Computed values

HSE06+D3 predicts that C6H5BrN2 (P-1) (remark: doubtful) has a direction-averaged hole mass mh (harmonic mean) of 4.742 mₑ.
PET-OMat-S (machine-learned potential) predicts that Ag2ZnGeSe3Te (Cm) has a lowest optical-branch frequency at the BZ center (negative for an imaginary mode) of 32.81 cm⁻¹.